DFT results

Q: What does PET-OMAD-S (machine-learned potential) give for LaGaSe₃ (space group Pm3̄m)?
A: The formation energy from the elements is -0.8 eV/atom.

Q: What does r²SCAN+rVV10 give for Fe2PtNi (space group Pmmm)?
A: The near-Fermi-level density of states (DOS, window half-width ≈ 0.2 eV) is 0.580 states/eV per atom, the average electron speed at the Fermi level is 4.796 10⁵ m/s, the spin polarization P close to the Fermi level is -50.12 % and the highest spin moment of any atom is 3.023 μB.

Task: estimate the MACE-MPA-0 (machine-learned potential) result for ScGaAl₂O₆ (space group R3).
Answer: Voigt–Reuss–Hill shear modulus 98.55 GPa, Young's modulus (Voigt–Reuss–Hill average) 254.0 GPa, C11 364.6 GPa, C12 156.6 GPa, C13 112.6 GPa and C33 319.9 GPa

Q: What does MACE-MPA-0 (machine-learned potential) give for In₂AlP₂As (space group I4̄m2)?
A: The formation energy from the elements is -0.3 eV/atom.